ordered Ge1.5Sn1.5N4 (No. 174); PET-OMAD-S+D3(BJ) (machine-learned potential); modulus of rigidity (Hill average) 56.24 GPa; Young's modulus (Voigt–Reuss–Hill average) 141.3 GPa; elastic stiffness constant C11 158.7 GPa; elastic stiffness constant C12 70.20 GPa; elastic stiffness constant C13 36.60 GPa; elastic stiffness constant C33 277.1 GPa
anti-Ruddlesden-Popper Sr4Sb2O; DFT-PBE; modulus of rigidity (Hill average) 27.65 GPa; Young's modulus (Voigt–Reuss–Hill average) 67.81 GPa; elastic stiffness constant C11 85.87 GPa; elastic stiffness constant C12 19.73 GPa; elastic stiffness constant C13 22.22 GPa
Ba2Zr2Ti3O12 (No. 148); rigid-ion Morse (force field); modulus of rigidity (Hill average) 55.68 GPa; Young's modulus (Voigt–Reuss–Hill average) 147.2 GPa; elastic stiffness constant C11 238.2 GPa; elastic stiffness constant C12 122.8 GPa; elastic stiffness constant C13 89.44 GPa; elastic stiffness constant C33 183.8 GPa
Cs4GaVAs4 (No. 23); PET-OMat-S (machine-learned potential); modulus of rigidity (Hill average) 7.34 GPa; Young's modulus (Voigt–Reuss–Hill average) 19.00 GPa
Ca2Sc2CAs2 (No. 187); SevenNet-l3i5 (machine-learned potential); modulus of rigidity (Hill average) 25.29 GPa; Young's modulus (Voigt–Reuss–Hill average) 68.02 GPa; elastic stiffness constant C11 96.66 GPa; elastic stiffness constant C12 66.30 GPa; elastic stiffness constant C13 47.79 GPa; elastic stiffness constant C33 142.1 GPa
2H-copper gallium oxide (No. 194); MACE-MPA-0 (machine-learned potential); modulus of rigidity (Hill average) 50.70 GPa; Young's modulus (Voigt–Reuss–Hill average) 134.7 GPa; elastic stiffness constant C11 190.6 GPa; elastic stiffness constant C12 69.20 GPa; elastic stiffness constant C13 82.58 GPa; elastic stiffness constant C33 394.6 GPa
BiSc6InN8 (No. 12); SevenNet-0 (machine-learned potential); modulus of rigidity (Hill average) 101.6 GPa; Young's modulus (Voigt–Reuss–Hill average) 261.7 GPa; ν_VRH 0.288; polycrystalline longitudinal sound velocity 7.534 km s⁻¹; shear sound speed (polycrystalline) 4.109 km s⁻¹; Debye temperature from elastic constants 593.1 K
cadmium selenide (No. 216), on the lattice of CdS; DFT (LDA); modulus of rigidity (Hill average) 8.34 GPa; Young's modulus (Voigt–Reuss–Hill average) 24.36 GPa; elastic stiffness constant C11 107.9 GPa; elastic stiffness constant C12 100.7 GPa; elastic stiffness constant C44 14.50 GPa; vs experimental value: CdSe (F-43m): Young's modulus 53 GPa (film, on GaSb (211)B substrate, nanoindentation); unstrained CdSe (P63mc): shear modulus 15.3 GPa
ZrGa2-type TiAl2; PET-OMat-S (machine-learned potential); modulus of rigidity (Hill average) 73.49 GPa; Young's modulus (Voigt–Reuss–Hill average) 178.8 GPa
CsSnF3 (Pm-3m); DFT (LDA); modulus of rigidity (Hill average) 17.76 GPa; Young's modulus (Voigt–Reuss–Hill average) 48.55 GPa; elastic stiffness constant C11 121.4 GPa; elastic stiffness constant C12 30.66 GPa; elastic stiffness constant C44 8.33 GPa
ordered Hg0.25Zn0.75Se0.5Te0.5 (No. 156); DFT-PBE (remark: doubtful); modulus of rigidity (Hill average) 16.80 GPa; Young's modulus (Voigt–Reuss–Hill average) 44.79 GPa; elastic stiffness constant C11 64.00 GPa; elastic stiffness constant C12 37.53 GPa; elastic stiffness constant C13 27.47 GPa; elastic stiffness constant C33 90.15 GPa
PbSi5N8 (F-43m); PET-OMAD-S (machine-learned potential); modulus of rigidity (Hill average) 172.1 GPa; Young's modulus (Voigt–Reuss–Hill average) 427.2 GPa; elastic stiffness constant C11 410.2 GPa; elastic stiffness constant C12 207.1 GPa; elastic stiffness constant C44 245.1 GPa